PET-OMAD-S (machine-learned potential) gives PbGaY (space group P-62m) a mean atomic volume of 24.1 Å3/atom.

DFT (PBEsol) gives PbSi3O8 (space group C2) a mean atomic volume of 15.4 Å3/atom.

DFT (LDA) gives Si$_{3}$H (space group P-3m1) (under biaxial strain of -2% in the (0001) plane) a minimum optical phonon frequency ω$_{min}$ at the Γ point (imaginary modes negative) of 76.63 cm⁻¹.

DFT (r2SCAN) predicts that Ti$_{4}$HfS$_{3}$Se$_{7}$ (space group P3m1) (under biaxial strain of -1.2% in the (0001) plane) has a mean density of states in a window of roughly ±0.4 eV centred on E$_{F}$ of 0.197 states/eV per atom.